clean silicon (001) surface with the 2×1 reconstruction, reaction GeH3C4H9(g) → GeH2C4H9* + H* (dissociative adsorption) at neighbouring atoms of two dimers in one row (bare Si and bare Si), 2.36 nm² surface cell / HSE06-D3(BJ)//r2SCAN+rVV10 (remark: its k-points omit Γ, so the gap may be too wide) / calculated initial band gap E$_{g}$ of the thin slab with its surface states 0.94 eV / highest occupied orbital energy E$_{HOMO}$ of the unreacted slab (vacuum level at zero) -5.50 eV / E$_{LUMO}$ of the slab vs. vacuum (before the step) -4.56 eV / calculated thin-slab band gap including surface states at the transition state 0.93 eV
a-InGaO (In:Ga = 1:5), O atom (bonded to 3 Ga; 2.78 Å from the defect) at an O vacancy holding one H (charge +1; as H on metal; the missing O was bonded to 3 Ga; nearest metals Ga at 1.5 Å, Ga at 1.9 Å, Ga at 3.4 Å, Ga at 3.6 Å and Ga at 3.6 Å) / r2SCAN (remark: not checked against measurements; a learned potential made the glass; includes a lasting rearrangement of the glass; without the cell's charged background, about 0.2 eV higher per unit of positive charge; with the core hole its sign may differ) / O 1s binding energy shift in the initial-state approximation, relative to the O mean in the pristine film 0.47 eV / initial-state contribution to the O 1s binding energy shift, referenced to the same atom with no defect present 0.10 eV